Computed values

a free-standing (111) film of 8 cation layers cut from monoclinic (P21/c) Hf0.5Zr0.5O2, Hf and Zr in alternate planes, with 4 × (O replaced by 2 F) on each face per 49 Å² cell by r2SCAN+rVV10 (remark: not checked against measurements) => layer-averaged bond length for cation layer 7 (layer 1 at the face with the higher vacuum level) 2.135 Å, layer-averaged bond length for cation layer 8 (layer 1 at the face with the higher vacuum level) 2.094 Å
free-standing slab model of the (011) surface of polar orthorhombic Pmn2_1 HfO2 containing 8 cation layers, hkl for a 3.4 × 5.1 × 3.8 Å cell, adsorbate-free, P+ and P− faces assigned as cut by r2SCAN+rVV10 (remark: not checked against measurements; the film left that phase as it relaxed, and what it became depends on the search; the phase may yet survive in DFT; a lower form may have been missed) => layer-averaged bond length for cation layer 7 (layer 1 at the positive polar face) 2.122 Å, layer-averaged bond length for cation layer 8 (layer 1 at the positive polar face) 2.104 Å